{"formula": "rhombohedral C2CrCsO6", "sg": "R-3", "xc": "HSE", "calculated bandgap energy [eV]": 4.7}
{"formula": "triclinic Cr12Fe3S20", "sg": "P-1", "xc": "HSE", "calculated bandgap energy [eV]": 0.4}